First-principles data

[SevenNet-l3i5 (machine-learned potential)] CoPdGe2 (space group P21), (100) surface, 4.8 Å film: surface energy per unit area = 0.61 J m-2
[PBE] tetragonal NiPtSi(1 0 0) surface (space group I-4m2), 3.9 Å thick layer (remark: doubtful: it includes the strain energy of another functional's geometry): surface energy per unit area = 1.56 J m-2
[PET-OMat-S (machine-learned potential)] tetragonal AlCu2Co2(0 0 1) surface (space group I4/mmm), 7.3 Å thick layer: surface energy per unit area = 1.62 J m-2
[PET-OMAD-S (machine-learned potential)] tetragonal Hg2Ca3(1 0 0) surface (space group P4/mbm), 16.7 Å thick layer: surface energy per unit area = 0.66 J m-2